First-principles data

Q: What does HSE06 give for N on Si's site near the interface of SiO2 on Si(001) (model 2) (Si side of interface 1, d = 8.3 Å) (remark: one site in one model; shallow levels aren't counted)?
A: The stable charge with the Fermi level at the VBM of Si is 1 e and the stable charge with the Fermi level at the CBM of Si is -1 e.

Task: estimate the HSE06 result for V_Si near the Si4O5N2/Si(001) interface (Si side of interface 1, d = 1.0 Å) (remark: one site in one model; shallow levels aren't counted).
Answer: stable charge with the Fermi level at the VBM of Si 1 e and stable charge with the Fermi level at the CBM of Si 0.00 e

Task: estimate the HISS result for interstitial H near the HfSiO4/Si(001) interface (7.6 Å into the a-HfSiO4 layer from interface 2 with the lower (001) face of Si, bonds to 1 O when charged +1, to 1 Si when charged -1) (remark: one site in one model; shallow levels aren't counted).
Answer: stable charge with the Fermi level at the VBM of Si 1 e and stable charge with the Fermi level at the CBM of Si -1 e

Task: estimate the HISS result for interstitial H near the Si2N2O/Si(001) interface (1.3 Å into Si from interface 2, 2 Si bonds at q = +1, 1 Si bonds at q = -1) (remark: one site in one model; shallow levels aren't counted).
Answer: stable charge with the Fermi level at the VBM of Si 1 e and stable charge with the Fermi level at the CBM of Si -1 e

Q: What does HISS give for N on Si's site near the interface of HfO2 on Si(001) (8.2 Å into the Si from interface 2, the lower (001) face of Si against HfO2) (remark: one site in one model; shallow levels aren't counted)?
A: The stable charge with the Fermi level at the VBM of Si is 1 e and the stable charge with the Fermi level at the CBM of Si is -1 e.